DFT results

rhombohedral BiAlO₃ [R3c], substitutional Sb on the Bi site (Sb_{Bi}), 7.14% Sb doping; DFT-PBEsol; theoretical largest gap near E_F: 2.716 eV; theoretical E_LUMO − E_HOMO: 2.716 eV
Cd2 Mg3 Se6 Zn1 [P3m1]; mBEEF; theoretical largest gap near E_F: 1.924 eV; theoretical E_LUMO − E_HOMO: 1.924 eV